Computed values

v2-sregTM predicts that rhombohedral Sc2SiTe (R-3m) (+2% biaxial strain in (10-10), no Poisson relaxation) has an average DOS within approximately ±0.2 eV of the Fermi level of 0.181 states/eV per atom and a mean magnitude of the group velocity on the Fermi surface of 5.153 10⁵ m/s. PET-OMat-S+D3(BJ) (machine-learned potential) gives trigonal CdZn2Se2Te (P3m1) (remark: without LO-TO splitting) an ω_max(Γ) of 216 cm^-1.